DFT results

[PBEsol] triclinic GaRb3F6 in P-1: shear modulus (Hill average) = 6.98 GPa, Young's modulus (Hill average) = 19.66 GPa, Poisson's ratio (Hill average) = 0.408, longitudinal speed of sound in a polycrystal = 3.330 km/s, transverse speed of sound in a polycrystal = 1.313 km/s, elastic Debye temperature = 168.9 K
[PET-OMAD-S (machine-learned potential)] MgInAl in Imma: shear modulus (Hill average) = 9.69 GPa, Young's modulus (Hill average) = 27.24 GPa, Poisson's ratio (Hill average) = 0.406, longitudinal speed of sound in a polycrystal = 3.830 km/s, transverse speed of sound in a polycrystal = 1.522 km/s, elastic Debye temperature = 183.3 K
[PET-MAD-S 1.6 (machine-learned potential)] tetragonal GaKSe2 in I-42d: shear modulus (Hill average) = 9.97 GPa, Young's modulus (Hill average) = 26.69 GPa, elastic constant C11 = 66.08 GPa, elastic constant C12 = 22.76 GPa, elastic constant C13 = 18.98 GPa, elastic constant C33 = 25.65 GPa
[MACE-MPA-0 (machine-learned potential)] BaSr2H3O3Br3 in R3: shear modulus (Hill average) = 9.71 GPa, Young's modulus (Hill average) = 26.34 GPa, highest zone-centre vibration of the computed cell = 3586 cm⁻¹, energy of mixing from SrHOBr and BaHOBr in the P3m1 structure = -2.986 meV/atom, Poisson's ratio (Hill average) = 0.357, longitudinal speed of sound in a polycrystal = 3.338 km/s
[PET-OMat-S (machine-learned potential)] Rb2NaLiS2 in P-4m2: shear modulus (Hill average) = 11.81 GPa, Young's modulus (Hill average) = 30.22 GPa, elastic constant C11 = 39.56 GPa, elastic constant C12 = 14.24 GPa, elastic constant C13 = 16.29 GPa, elastic constant C33 = 33.28 GPa
[r2SCAN] tetragonal Be2SrN2 in I4/mcm: shear modulus (Hill average) = 76.07 GPa, Young's modulus (Hill average) = 186.3 GPa, elastic constant C11 = 284.6 GPa, elastic constant C12 = 159.7 GPa, elastic constant C13 = 29.77 GPa
[SevenNet-l3i5 (machine-learned potential)] tetragonal PdPtFe2 in P4/mmm: shear modulus (Hill average) = 52.40 GPa, Young's modulus (Hill average) = 143.3 GPa, elastic constant C11 = 200.7 GPa, elastic constant C12 = 155.3 GPa, elastic constant C13 = 154.5 GPa, elastic constant C33 = 323.0 GPa
[PET-OMAD-S (machine-learned potential)] orthorhombic ZnHg2SeTe2 in Imm2: shear modulus (Hill average) = 15.18 GPa, Young's modulus (Hill average) = 41.10 GPa, Poisson's ratio (Hill average) = 0.353, longitudinal speed of sound in a polycrystal = 3.022 km/s, transverse speed of sound in a polycrystal = 1.440 km/s, elastic Debye temperature = 154.7 K
[PET-MAD-S 1.6 (machine-learned potential)] In2Al5As4P3 in R3m: shear modulus (Hill average) = 37.72 GPa, Young's modulus (Hill average) = 95.59 GPa, elastic constant C11 = 125.4 GPa, elastic constant C12 = 43.95 GPa, elastic constant C13 = 34.36 GPa, elastic constant C33 = 139.9 GPa
[PET-MAD-S 1.6 (machine-learned potential)] rhombohedral Nb5TaC3 in R3: shear modulus (Hill average) = 68.48 GPa, Young's modulus (Hill average) = 185.3 GPa, elastic constant C11 = 360.0 GPa, elastic constant C12 = 122.4 GPa, elastic constant C13 = 141.1 GPa, elastic constant C33 = 359.7 GPa
[PET-OMAD-S (machine-learned potential)] hexagonal Nb4GeSiN2 in P-6m2: shear modulus (Hill average) = 81.11 GPa, Young's modulus (Hill average) = 214.1 GPa, elastic constant C11 = 257.8 GPa, elastic constant C12 = 133.1 GPa, elastic constant C13 = 185.3 GPa, elastic constant C33 = 286.6 GPa
[PET-MAD-S 1.6+D3(BJ) (machine-learned potential)] InAl4P4As in R3m: shear modulus (Hill average) = 41.41 GPa, Young's modulus (Hill average) = 105.1 GPa, elastic constant C11 = 138.7 GPa, elastic constant C12 = 48.34 GPa, elastic constant C13 = 39.12 GPa, elastic constant C33 = 152.4 GPa
[PBEsol] MgCdHg2Se4 in Pm: shear modulus (Hill average) = 14.02 GPa, Young's modulus (Hill average) = 38.46 GPa, Poisson's ratio (Hill average) = 0.371, longitudinal speed of sound in a polycrystal = 3.290 km/s, transverse speed of sound in a polycrystal = 1.488 km/s
[PET-OMat-S (machine-learned potential)] monoclinic Ga2Sc2InYN6 in Cm: shear modulus (Hill average) = 45.44 GPa, Young's modulus (Hill average) = 116.7 GPa, Poisson's ratio (Hill average) = 0.284, longitudinal speed of sound in a polycrystal = 5.207 km/s, transverse speed of sound in a polycrystal = 2.858 km/s, elastic Debye temperature = 404.8 K
[MACE-MPA-0 (machine-learned potential)] orthorhombic Pt2MoTa in Pmmm: shear modulus (Hill average) = 118.4 GPa, Young's modulus (Hill average) = 309.4 GPa, Poisson's ratio (Hill average) = 0.306, longitudinal speed of sound in a polycrystal = 4.931 km/s, transverse speed of sound in a polycrystal = 2.605 km/s, elastic Debye temperature = 345.0 K
[PET-OMAD-S (machine-learned potential)] BaCaAuSb in F-43m: shear modulus (Hill average) = 11.78 GPa, Young's modulus (Hill average) = 32.26 GPa, elastic constant C11 = 79.40 GPa, elastic constant C12 = 22.16 GPa, elastic constant C44 = 5.86 GPa, Poisson's ratio (Hill average) = 0.370
[PET-OMAD-S (machine-learned potential)] Sc2GaN3 in Immm: shear modulus (Hill average) = 129.8 GPa, Young's modulus (Hill average) = 322.2 GPa, Poisson's ratio (Hill average) = 0.242, longitudinal speed of sound in a polycrystal = 8.513 km/s, transverse speed of sound in a polycrystal = 4.969 km/s, elastic Debye temperature = 746.5 K
[PET-OMat-S (machine-learned potential)] MnAl5 in P-62m: shear modulus (Hill average) = 63.66 GPa, Young's modulus (Hill average) = 159.2 GPa, elastic constant C11 = 198.7 GPa, elastic constant C12 = 59.39 GPa, elastic constant C13 = 60.81 GPa, elastic constant C33 = 195.1 GPa
[PET-OMat-S (machine-learned potential)] tetragonal In2CoSc3 in P4/mmm: shear modulus (Hill average) = 43.44 GPa, Young's modulus (Hill average) = 110.2 GPa, elastic constant C11 = 129.3 GPa, elastic constant C12 = 48.86 GPa, elastic constant C13 = 61.93 GPa, elastic constant C33 = 110.7 GPa
[PET-MAD-S 1.6 (machine-learned potential)] In2Al5As5P2 in R3m: shear modulus (Hill average) = 36.12 GPa, Young's modulus (Hill average) = 91.87 GPa, elastic constant C11 = 121.1 GPa, elastic constant C12 = 43.16 GPa, elastic constant C13 = 34.99 GPa, elastic constant C33 = 135.0 GPa
[GFN1-xTB (tight binding)] tetragonal Ga4BP5 in I-4m2: shear modulus (Hill average) = 42.41 GPa, Young's modulus (Hill average) = 108.3 GPa, elastic constant C11 = 142.1 GPa, elastic constant C12 = 38.24 GPa, elastic constant C13 = 59.13 GPa, elastic constant C33 = 132.0 GPa
[MACE-MPA-0 (machine-learned potential)] cubic IrCaRbH6 in F-43m: shear modulus (Hill average) = 16.12 GPa, Young's modulus (Hill average) = 42.74 GPa, elastic constant C11 = 72.15 GPa, elastic constant C12 = 25.35 GPa, elastic constant C44 = 12.51 GPa, Poisson's ratio (Hill average) = 0.326
[PET-MAD-S 1.6 (machine-learned potential)] monoclinic Tl2Li3Br5 in C2/m: shear modulus (Hill average) = 8.77 GPa, Young's modulus (Hill average) = 22.78 GPa, highest zone-centre vibration of the computed cell = 343.4 cm⁻¹, Poisson's ratio (Hill average) = 0.299, longitudinal speed of sound in a polycrystal = 2.490 km/s, transverse speed of sound in a polycrystal = 1.333 km/s
[PET-OMat-S (machine-learned potential)] orthorhombic Zn5Zr in Cmmm: shear modulus (Hill average) = 45.67 GPa, Young's modulus (Hill average) = 115.9 GPa, Poisson's ratio (Hill average) = 0.270, longitudinal speed of sound in a polycrystal = 4.501 km/s, transverse speed of sound in a polycrystal = 2.529 km/s, elastic Debye temperature = 331.1 K
[PET-OMat-S (machine-learned potential)] orthorhombic BeCd4Se2Te3 in Imm2: shear modulus (Hill average) = 17.00 GPa, Young's modulus (Hill average) = 44.96 GPa, Poisson's ratio (Hill average) = 0.322, longitudinal speed of sound in a polycrystal = 3.466 km/s, transverse speed of sound in a polycrystal = 1.775 km/s, elastic Debye temperature = 189.0 K
[PET-OMAD-S (machine-learned potential)] Ga3PBi2 in P3m1: shear modulus (Hill average) = 20.30 GPa, Young's modulus (Hill average) = 53.29 GPa, elastic constant C11 = 75.21 GPa, elastic constant C12 = 34.41 GPa, elastic constant C13 = 29.63 GPa, elastic constant C33 = 90.34 GPa
[PET-OMat-S (machine-learned potential)] orthorhombic Al3Rh in Pmmn: shear modulus (Hill average) = 36.72 GPa, Young's modulus (Hill average) = 99.63 GPa, energy relative to the P63/mmc structure = 89.66 meV/atom, Poisson's ratio (Hill average) = 0.356, longitudinal speed of sound in a polycrystal = 5.638 km/s, transverse speed of sound in a polycrystal = 2.663 km/s
[PET-OMAD-S (machine-learned potential)] monoclinic HfSnSi2O8 in P2/m: shear modulus (Hill average) = 132.5 GPa, Young's modulus (Hill average) = 336.6 GPa, Poisson's ratio (Hill average) = 0.271, longitudinal speed of sound in a polycrystal = 7.956 km/s, transverse speed of sound in a polycrystal = 4.463 km/s, elastic Debye temperature = 686.0 K
[PBEsol] orthorhombic Cd5S3Te2 in Imm2: shear modulus (Hill average) = 16.07 GPa, Young's modulus (Hill average) = 43.63 GPa, Poisson's ratio (Hill average) = 0.358, longitudinal speed of sound in a polycrystal = 3.664 km/s, transverse speed of sound in a polycrystal = 1.725 km/s
[PBEsol] Ti2VAu in Ama2: shear modulus (Hill average) = 90.80 GPa, Young's modulus (Hill average) = 231.6 GPa, Poisson's ratio (Hill average) = 0.275, longitudinal speed of sound in a polycrystal = 5.593 km/s, transverse speed of sound in a polycrystal = 3.115 km/s, elastic Debye temperature = 416.5 K
[PET-OMAD-S (machine-learned potential)] monoclinic ZnCdMg2Se2S2 in C2: shear modulus (Hill average) = 17.65 GPa, Young's modulus (Hill average) = 47.89 GPa, highest zone-centre vibration of the computed cell = 339.4 cm⁻¹, energy of mixing from Mg2CdZnSe4 and Mg2CdZnS4 in the I-42m structure = 3.871 meV/atom, Poisson's ratio (Hill average) = 0.357, longitudinal speed of sound in a polycrystal = 4.504 km/s
[MACE-MPA-0 (machine-learned potential)] trigonal Pt9Ni2Mn in P-3m1: shear modulus (Hill average) = 78.69 GPa, Young's modulus (Hill average) = 212.5 GPa, highest zone-centre vibration of the computed cell = 194.1 cm⁻¹, energy of mixing from MnPt3 and NiPt3 in the Pm-3m structure = 5.713 meV/atom, Poisson's ratio (Hill average) = 0.350, longitudinal speed of sound in a polycrystal = 4.354 km/s